amorphous In-Ga-Zn-O (In:Ga:Zn = 10:1:1), In atom (bonded to 5 O at 2.08 to 2.15 Å), defect-free, quenched sample 5 by LAK on r²SCAN geometries (remark: such values missed their lab check, which had only other elements; a learned potential made the glass) -> C_Q(¹¹⁵In) 156 MHz
amorphous In-Ga-Zn oxide (In:Ga:Zn = 1:3:2), O atom (bonded to 3 Ga; 2.86 Å from the defect) at interstitial H (charge +1; as a hydroxyl; nearest metals Ga at 2.4 Å, In at 2.5 Å, In at 2.5 Å, Zn at 2.7 Å and Ga at 2.9 Å) by HSE06 on r²SCAN geometries (remark: such values missed their lab check; a learned potential made the glass) -> ¹⁷O QCC (C_Q) 6.06 MHz
gaseous AlCl2(NMe3), name: dichloro(trimethylamine)aluminium by G0W0@ωB97X-D3(BJ)//ωB97X-D3(BJ) (remark: not checked against measurements) -> negative of the energy of occupied level 7 relative to vacuum, counted from the highest, degenerate levels grouped 12.3 eV, negative of the energy of occupied level 8 relative to vacuum, counted from the highest, degenerate levels grouped 13.8 eV, negative of the energy of occupied level 9 relative to vacuum, counted from the highest, degenerate levels grouped 14.2 eV, negative of the energy of occupied level 10 relative to vacuum, counted from the highest, degenerate levels grouped 14.3 eV, negative of the energy of occupied level 11 relative to vacuum, counted from the highest, degenerate levels grouped 14.5 eV, negative of the energy of occupied level 12 relative to vacuum, counted from the highest, degenerate levels grouped 15.4 eV
α-cristobalite SiO2(101) with 4.9 single silanols per nm², etch step (*O)SnF3 + HF(g) + H2O(g) → *OH + H2O(g) + SnF4(g) (HF breaking the last Sn-O back bond, with H2O as the proton's relay; once the site has reacted with 2 HF; Sn in place of the reacting Si atom; the site also has a dative bond to *OH), 1.63 nm² cell by HSE06-D3(BJ)//r²SCAN+rVV10 with a ωB97M-V cluster correction (remark: r2SCAN+rVV10 missed its lab check on barriers; a barrierless path may exist; a higher saddle may lie on the way; other bonds change too; the saddle covers only a later part of the step; the saddle covers only part of the step) -> E_a,rev (from adsorbed products) 0.59 eV
a-InZnO (In:Zn = 1:5), O atom (neighbours Zn at 1.86 Å (which has 3 O), Zn at 1.95 Å (4 O), Zn at 2.14 Å (4 O), In at 2.17 Å (5 O); 2.46 Å from the defect) at an O vacancy (charge +2; the missing O was bonded to 1 In and 3 Zn; nearest metals Zn at 2.0 Å, Zn at 2.2 Å, Zn at 2.5 Å, In at 2.6 Å and In at 3.3 Å) by LAK with a full core hole on r²SCAN geometries (remark: such values missed their lab check; a learned potential made the glass) -> change in oxygen K-edge X-ray absorption onset energy from that of the same atom without the defect -0.63 eV, O K-edge XAS centroid shift vs. the same atom in the defect-free structure -0.20 eV
2×1-reconstructed diamond(001) surface, otherwise fully H-terminated, reaction H(g) + F* → HF(g) (abstraction by a radical) at a surface C atom, a neighbouring C bears H, 1.01 nm² cell by RPBE//r²SCAN+rVV10 (remark: r2SCAN+rVV10 missed its lab check on barriers) -> activation barrier relative to the adsorbed state 0.76 eV, E_TS relative to separated reactants 0.83 eV, E_a,rev (from adsorbed products) 2.08 eV, overall energy barrier including desorption (largest rise from any state to a later one) 0.83 eV
MgO (Fm-3m), Ti on Mg's site next to a vacancy of O, charge +1, spin 1/2, about C2v symmetry, nucleus: O with 1 Ti at 2.01 Å and 5 Mg at 2.14 to 2.22 Å, 2.01 Å from the atom with the most spin, mean of 2 alike by r²SCAN on HSE06 geometries (remark: in a test radical the isotropic part was over 25% off the all-electron value) -> isotropic part of the ¹⁷O hyperfine tensor 3.87 MHz, A_dip(¹⁷O) (A∥ = A_iso + 2A_dip) -0.29 MHz
dissociative electron attachment to AsH2N(SiMe3)2 in the gas phase yielding neutral AsH2 and the N(SiMe3)2⁻ anion, hmds: bis(trimethylsilyl)amido by B2GP-PLYP-D3(BJ)//ωB97X-D3(BJ) (remark: not checked against measurements) -> thermochemical threshold at 0 K 0.38 eV